Calculated properties

PBE+D3(BJ) predicts that Ag1 Li1 (R-3m, no. 166) has a density of states within about 0.4 eV of the Fermi level of 0.285 states/eV per atom.
SevenNet-0 (machine-learned potential) predicts that a (110)-oriented surface of Ag1 P1 S3 (C2/m, no. 12) (thickness t = 5.7 Å) has a surface energy of 0.0 J/m2.